At the LAK on r²SCAN geometries level, an O atom (bonded to 2 In, 1 Ga and 1 Zn; 3.31 Å from the defect) at an O vacancy (charge 0; the missing O was bonded to 1 In and 3 Zn; nearest metals In at 1.5 Å, Zn at 1.5 Å, Zn at 2.4 Å, Zn at 2.9 Å and In at 3.5 Å) in a-InGaZnO (In:Ga:Zn = 5:1:6) (remark: such values missed their lab check; a learned potential made the glass; it may ionize in a larger cell) shows a nuclear quadrupole coupling constant C_Q of ¹⁷O of -1.42 MHz.
According to HSE06 on r²SCAN geometries, an O atom (bonded to 2 In and 1 Zn; 3.50 Å from the defect) at an O vacancy (charge 0; the missing O was bonded to 2 In and 1 Ga; nearest metals Ga at 1.2 Å, In at 1.8 Å, In at 2.6 Å, Ga at 3.3 Å and Zn at 3.6 Å) in InGaZnO4 (amorphous, low density, 5.53 g/cm³) (remark: such values missed their lab check; a learned potential made the glass) has a nuclear quadrupole coupling constant C_Q of ¹⁷O of 4.28 MHz.
At the HSE06 on r²SCAN geometries level, an O atom (bonded to 1 In and 2 Ga; 2.85 Å from the defect) at an O vacancy holding two H (charge 0; as two H on metals; the missing O was bonded to 1 In, 1 Ga and 2 Zn; nearest metals Zn at 1.9 Å, Ga at 1.9 Å, Zn at 2.2 Å, In at 2.8 Å and Ga at 3.4 Å) in a-InGaZnO (In:Ga:Zn = 3:1:2) (remark: such values missed their lab check; a learned potential made the glass) shows a nuclear quadrupole coupling constant C_Q of ¹⁷O of 6.40 MHz.
At the r2SCAN level, an O atom (bonded to 3 In and 1 Zn; 3.58 Å from the defect) at an O vacancy (charge +2; the missing O was bonded to 3 In; nearest metals In at 2.1 Å, In at 2.6 Å, In at 3.4 Å, In at 3.5 Å and In at 3.5 Å) in amorphous In-Zn mixed oxide with a molar In-to-Zn ratio of 2:1 (remark: such values missed their lab check; a learned potential made the glass) shows a nuclear quadrupole coupling constant C_Q of ¹⁷O of 4.86 MHz and an EFG tensor asymmetry of 0.50.
According to HSE06 on r²SCAN geometries, an O atom (bonded to 3 Ga; to 4 Ga without the defect; 2.32 Å from the defect) at an O vacancy (charge 0; the missing O was bonded to 2 Ga and 2 Zn; nearest metals Zn at 1.6 Å, Ga at 1.6 Å, Zn at 2.2 Å, Ga at 2.3 Å and Ga at 3.2 Å) in amorphous Ga-Zn mixed oxide with a molar Ga-to-Zn ratio of 5:1 (remark: such values missed their lab check; a learned potential made the glass) has a nuclear quadrupole coupling constant C_Q of ¹⁷O of 5.63 MHz.
At the r2SCAN level, an O atom (bonded to 2 In and 1 Ga at 1.95 to 2.16 Å) in amorphous In-Ga mixed oxide with a molar In-to-Ga ratio of 1:1 (no defects, quench #4) (remark: such values missed their lab check; a learned potential made the glass) shows a nuclear quadrupole coupling constant C_Q of ¹⁷O of 4.79 MHz and an EFG tensor asymmetry of 0.30.
According to r²SCAN with semicore states, an O atom (bonded to 2 In and 1 Ga at 1.82 to 2.09 Å) in a-InGaZnO (In:Ga:Zn = 1:1:2) (no defects, quench #5) (remark: such values missed their lab check; a learned potential made the glass) has a nuclear quadrupole coupling constant C_Q of ¹⁷O of 5.40 MHz.
According to LAK on r²SCAN geometries, an O atom (bonded to 1 In, 1 Ga and 2 Zn; 2.59 Å from the defect) at an O vacancy holding one H (charge +1; as H on metal; the missing O was bonded to 1 Ga and 3 Zn; nearest metals Ga at 1.7 Å, Zn at 2.1 Å, Zn at 2.1 Å, Zn at 2.3 Å and Ga at 3.0 Å) in amorphous In-Ga-Zn oxide (In:Ga:Zn = 1:3:2) (remark: such values missed their lab check; a learned potential made the glass) has a nuclear quadrupole coupling constant C_Q of ¹⁷O of -3.39 MHz.
According to r2SCAN, an O atom (bonded to 3 Ga; 3.03 Å from the defect) at an O vacancy (charge 0; the missing O was bonded to 3 Ga; nearest metals Ga at 1.6 Å, Ga at 1.6 Å, Ga at 1.9 Å, Ga at 3.4 Å and Ga at 3.5 Å) in Ga2O3 in the amorphous phase (remark: such values missed their lab check; a learned potential made the glass) has a nuclear quadrupole coupling constant C_Q of ¹⁷O of 5.00 MHz and an EFG tensor asymmetry of 0.56.
According to HSE06 on r²SCAN geometries, an O atom (bonded to 3 In; 3.34 Å from the defect) at interstitial H (charge -1; as a hydroxyl; nearest metals In at 2.6 Å, Zn at 2.6 Å, In at 2.7 Å, In at 2.8 Å and Zn at 2.9 Å) in a-InGaZnO (In:Ga:Zn = 10:1:1) (remark: such values missed their lab check; a learned potential made the glass; it may ionize in a larger cell; metals trap two of the electrons, and in HSE06 such forms are almost never as stable as charge +1) has a nuclear quadrupole coupling constant C_Q of ¹⁷O of 4.54 MHz.
According to HSE06 on r²SCAN geometries, an O atom (of a hydroxyl; neighbours Ga at 1.93 Å (which has 4 O), In at 2.28 Å (6 O); H at 1.010 Å; 1.01 Å from the defect) at interstitial H (charge +1; as a hydroxyl; nearest metals Ga at 2.4 Å, In at 2.7 Å, Ga at 2.8 Å, In at 2.8 Å and In at 2.8 Å) in a-InGaZnO (In:Ga:Zn = 4:2:3) (remark: such values missed their lab check; a learned potential made the glass; the sign means little, as η is near 1) has a nuclear quadrupole coupling constant C_Q of ¹⁷O of 4.06 MHz and an EFG tensor asymmetry of 0.99.
According to r²SCAN with semicore states, an O atom (bonded to 1 In, 1 Ga and 2 Zn at 1.83 to 2.56 Å) in a-InGaZnO (In:Ga:Zn = 2:1:1) (no defects, quench #4) (remark: such values missed their lab check; a learned potential made the glass; the sign means little, as η is near 1) has a nuclear quadrupole coupling constant C_Q of ¹⁷O of -3.04 MHz.
According to r2SCAN, an O atom (neighbours Ga at 1.83 Å (which has 4 O), Zn at 1.86 Å (4 O), In at 2.04 Å (5 O); 3.11 Å from the defect) at an O vacancy (charge 0; the missing O was bonded to 1 In and 3 Zn; nearest metals In at 1.2 Å, Zn at 2.0 Å, Zn at 2.4 Å, Zn at 2.8 Å and Zn at 3.3 Å) in a-InGaZnO (In:Ga:Zn = 3:1:1) (remark: such values missed their lab check; a learned potential made the glass) has a nuclear quadrupole coupling constant C_Q of ¹⁷O of 5.09 MHz and an EFG tensor asymmetry of 0.26.
At the HSE06 on r²SCAN geometries level, an O atom (bonded to 1 In and 2 Zn; 3.13 Å from the defect) at interstitial H (charge +1; as a hydroxyl; nearest metals In at 2.5 Å, Zn at 2.7 Å, In at 2.8 Å, Ga at 2.9 Å and In at 3.1 Å) in a-InGaZnO (In:Ga:Zn = 2:1:2) (remark: such values missed their lab check; a learned potential made the glass) shows a nuclear quadrupole coupling constant C_Q of ¹⁷O of 4.41 MHz.
According to r2SCAN, an O atom (bonded to 1 In, 1 Ga and 2 Zn; 3.41 Å from the defect) at an O vacancy holding one H (charge +1; as H on metal; the missing O was bonded to 1 In, 1 Ga and 1 Zn; nearest metals In at 1.8 Å, Zn at 2.5 Å, Ga at 2.6 Å, In at 3.2 Å and Zn at 3.4 Å) in a-InGaZnO (In:Ga:Zn = 1:1:4) (remark: such values missed their lab check; a learned potential made the glass) has a nuclear quadrupole coupling constant C_Q of ¹⁷O of -2.78 MHz and an EFG tensor asymmetry of 0.42.
At the r2SCAN level, an O atom (bonded to 2 In and 2 Zn; 2.61 Å from the defect) at an O vacancy (charge 0; the missing O was bonded to 3 In and 2 Zn; nearest metals In at 1.5 Å, Zn at 2.2 Å, Zn at 2.3 Å, In at 2.6 Å and In at 2.6 Å) in amorphous In-Zn mixed oxide with a molar In-to-Zn ratio of 1:5 (remark: such values missed their lab check; a learned potential made the glass; the sign means little, as η is near 1) shows a nuclear quadrupole coupling constant C_Q of ¹⁷O of -2.75 MHz and an EFG tensor asymmetry of 0.95.